First-principles data

Calculations on a neutral Sr vacancy (next to 5 Ga and 3 Ir) in Sr2IrGa2 (space group C2/m) (30-atom cell) with HSE12s yield a DOS near EF (about ±0.4 eV) of 0.562 states/eV per atom.

Calculations on La2SnO5 (space group Pbam) with evGW0@r²SCAN yield a calculated band-gap energy of 4.10 eV.